Formula	Symmetry	System	Method	Remark	Result	lab value
Cd₄MnSe₄Te	I4̄	Te_Se⁰ center, 30-atom cell	revM06	-	computed widest gap near the Fermi level 3.125 eV; computed gap between filled and empty levels 3.125 eV; net spin moment of the cell 15 μB; largest spin moment on one atom 4.560 μB	-
Ta₆Cr₅Mn	Immm	-	PBEsol	-	elastic Debye temperature 342.2 K	-
NiAs-type barium monoxide	-	(101̄0) surface, 13.0 Å film	HSE06	-	electron affinity 0.64 eV	BaO (Fm-3m): electron affinity = 1 eV
Sc₅Pt₄Sn	P4/mmm	(101) surface, 12.8 Å film	MGGAC	-	work function 3.83 eV	-
Zr₄Ti₄CuAg₃	I4mm	-	PBEsol	-	bulk modulus 119 GPa	-
Mn₂FeAl₃	P4/mmm	(110) surface, 4.0 Å film	vdW-DF	-	net magnetic moment 1.31 μB/atom	-
BeZn₃O₄	Pmn2₁	-	GAM	-	computed widest gap near the Fermi level 2.252 eV; computed gap between filled and empty levels 2.252 eV	-
La₂PbO₅	Pbam	-	PBEsol	-	shear modulus (Hill average) 60.65 GPa; Young's modulus (Hill average) 159.6 GPa; highest zone-centre vibration of the computed cell 529.8 cm⁻¹; Poisson's ratio (Hill average) 0.316; longitudinal speed of sound in a polycrystal 5.167 km/s; transverse speed of sound in a polycrystal 2.682 km/s	-
PbSnS₂	C2/m	(010) surface, 4.1 Å film	PBEsol	-	surface energy 0.22 J/m2	-
zirconium orthogermanate	I4₁/amd	(110) surface, 11.9 Å film	HSE06	-	electron affinity 3.38 eV	-
La₂Pd₂ZnSn	Pmc2₁	-	PBEsol	-	bulk modulus 85 GPa	-
Zr2Ni3CuGa2	P3m1	-	r²SCAN+rVV10	doubtful: it includes the strain energy of another functional's geometry	formation energy -0.56 eV/atom	-
CaRu₄Sn₆	I4̄2m	(001) surface, 9.8 Å film	PBEsol	-	surface energy 1.54 J/m2	-
SrHfP₂	R3m	Liᵢ⁰ center, 28-atom cell	PBEsol	-	density of states within about 0.4 eV of the Fermi level 0.220 states/eV per atom	-
Sr₂MnCu₃As₄	P4̄m2	-	HSE06	not the ground state	formation energy -0.69 eV/atom	-
ScZn₂Ga₂	I4/mmm	Tl_Ga center, 1 in 10	r²SCAN	-	density of states within about 0.4 eV of the Fermi level 0.248 states/eV per atom	-
Sr2Sc4S5O3	Amm2	-	MACE-MPA-0 (machine-learned potential)	-	highest zone-centre vibration of the computed cell 486.1 cm⁻¹	-
Sn2ZnO3	Pmmn	sheet, 2 layers	LDA	-	electron affinity 3.30 eV	-
Ge₃Se₂Te	P3m1	S_Se center (site 2 of 2), 1 in 8	r²SCAN+rVV10	-	substitution energy -0.07 eV	-
Ge5Si	P2/m	B substituting for Si, 1 in 8	HSE06	-	computed widest gap near the Fermi level 0.811 eV; computed gap between filled and empty levels 0.000 eV	-
In3P2As	Cc	(010) surface, 18.9 Å film	HSE06	-	computed band gap 1.43 eV	-
Hf₃Pd₃Zn₂	P6₃/mcm	In_Pd center, 1 in 12	HSE12s	-	density of states within about 0.4 eV of the Fermi level 0.479 states/eV per atom	-
InAl2B2As5	R3m	(11-20) surface, 5.7 Å film	HSE06	doubtful: it includes the strain energy of another functional's geometry	surface energy 0.39 J/m2	-
Ba₆Au₃Sb₂As	Immm	-	PET-OMat-S (machine-learned potential)	-	bulk modulus 31 GPa	-